First-principles data

* MoSTe, atomically thin sheet, bilayer, one layer rotated by 180°, Te directly above S: r2SCAN+rVV10 computed band gap E_g 0.00 eV
* MoN (molybdenum mononitride) in P63/mmc: DFT-PBEsol electronic density of states near the Fermi level (within about 0.4 eV) 0.400 states/eV per atom
* SnSe2, sheet, two layers, parallel, Se over Se: PBE+D3(BJ) adhesion energy between the two layers 0.207 J/m2
* MoTe2 (molybdenum ditelluride), atomically thin sheet, bilayer, 0° twist, Te atop Te: DFT-HSE06 ionisation energy 5.20 eV
* LaLuGeI2, atomically thin sheet, parallel bilayer, I-on-Lu stacking: PET-OMAD-S+D3(BJ) (machine-learned potential) adhesion energy between the two layers 0.418 J/m2
* MgCdPbZnTe4 in Cm, superlattice with 2/2 periodicity: PET-OMat-S (machine-learned potential) E_form -0.48 eV per atom
* BiSbTe3, atomically thin sheet, bilayer, 0° twist, Te over deeper-lying Te: PET-OMAD-S+D3(BJ) (machine-learned potential) adhesion energy between the two layers 0.733 J/m2
* Bi2AlRuO6 in R3, superlattice with 1/1 periodicity: DFT-PBEsol (remark: doubtful) electronic density of states near the Fermi level (within about 0.4 eV) 0.381 states/eV per atom, spin polarization near the Fermi level -62.22 %
* ZrTaCP in P4/mmm: optB88-vdW electronic density of states near the Fermi level (within about 0.4 eV) 0.403 states/eV per atom
* Be8Cu2MgCd in P-4m2, superlattice with 1/1 periodicity: DFT-PBE E_form 0.02 eV per atom
* Mo2W2S4Se3Te in Pm, superlattice with 2/2 periodicity: rev-vdW-DF2 hole eff. mass (directional harmonic avg.) 0.982 m₀
* CaZrIr4 in Pmma, superlattice with 2/2 periodicity: DFT-PBEsol D_calc 14.59 g/cm³, nearest-neighbor distance averaged over all atoms 2.706 Å, lattice parameter a 5.229 Å, lattice parameter b 5.336 Å, unit-cell parameter c 7.344 Å, Ca–neighbour distance averaged over the 16 closest atoms 3.146 Å